Computed values

[r2SCAN+rVV10] Ba2Bi2O2Se3 (space group C2/m): density-of-states mass of conduction electrons = 1.3 m_0, NC (300 K) = 3.7e+19 cm⁻³, energy offset of the second conduction band from the first = 0.73 eV, hole effective mass = 0.56 m_0, DOS effective mass m*_DOS (holes) = 0.83 m_0, effective valence band density of states (300 K) = 1.9e+19 cm⁻³